Calculated properties

formula; symmetry; case; method; volume per atom [Å³ per atom]
ordered MoSe0.5Te1.5; Pm, #6; -3% uniaxial strain parallel to [100]; HSE06+D3(BJ); 22.4